DFT results

formula, space group, theory, bulk modulus [GPa], experiment
As2Se3, R-3m, r2SCAN+D4, 38, As2Se3 (amorphous): bulk modulus = 14 GPa (adiabatic)
CuInTeS, Cc, r2SCAN, 60, -
MgTiN2, R-3m, PBEsol, 213, -
ZnAl2SiN4, I-42m, r2SCAN, 214, -
RbMnGaF6, Pnma, r2SCAN, 44, -
FePd2Au, P4/mmm, r2SCAN, 176, -
BaMgO2, Pnma, r2SCAN, 76, -
Hf4NbC5, R-3m, PBEsol, 263, -
γ-CuBe, -, r2SCAN, 156, -
Sc5As2S, Pnma, r2SCAN+rVV10, 98, -
Li2CaGeSe4, I-42m, r2SCAN, 38, -
RhMo7Se16, P1, r2SCAN+rVV10, 46, -
Cu2AlS3, Cc, r2SCAN+rVV10, 90, -
Y16ZrRu15O48, P-1, r2SCAN, 202, -
V4Ga2N, I41/amd, r2SCAN, 158, -
Rh2ZrGa, I4/mmm, r2SCAN, 197, -